MgHfAs2 [R-3m, No. 166] | SevenNet-l3i5 (machine-learned potential) (remark: without LO-TO splitting) | highest optical phonon frequency at Γ: 207 cm⁻¹
AgCuAsO4 [I-4] | GGA-PBEsol | bulk modulus B: 66 GPa
MgCu2WO6 [R3, No. 146] | LDA+SOC | maximum local spin moment: 0.582 μB | highest atom-resolved orbital moment m_L in absolute value: 0.143 μB
vacancy-ordered double perovskite rubidium hexabromostannate [Fm-3m, No. 225], +0.75% biaxial strain in the (001) plane | rSCAN | calculated energy band gap: 1.61 eV
TiAg2 [P4/nmm, No. 129] | PET-MAD-S 1.6 (machine-learned potential) | single-crystal elastic constant C44: 63.09 GPa | polycrystalline Poisson's ratio ν (Hill average): 0.315 | longitudinal sound velocity v_l (polycrystalline): 4.386 km/s | polycrystalline transverse sound velocity: 2.280 km/s | Debye temperature derived from elastic moduli: 294.2 K
BaPtF6 (barium hexafluoroplatinate) [R-3m, No. 166] | GGA-PBEsol | ΔE_f: -2.42 eV atom⁻¹
Rb2NaZnF6 [Fm-3m, No. 225] | r2SCAN+SOC | volume per atom: 14.9 Å³/atom
NaKSeO4 [I-4, No. 82] | MS-B86bl | ΔE_f: -1.33 eV atom⁻¹
Na2MgSnSe4 [I-4, No. 82], at 1.5 GPa | HISS | calculated lowest direct band-gap energy E_dir: 3.017 eV
RbVI6 [C2/m, No. 12] | GGA-PBEsol | lowest zone-center optical phonon frequency (negative if imaginary): 26.83 cm⁻¹
TiZn3 [P6_3/mmc, No. 194] | PBEsol+DMFT | largest local d moment surviving at long times in the paramagnet: 0.230 μB | largest unscreened (instantaneous) d-shell local moment: 1.808 μB | QP mass enhancement: 1.208
As4Te3 [R-3m, No. 166], at 1.5 GPa | r2SCAN+D3(BJ) | volume per atom: 24.8 Å³/atom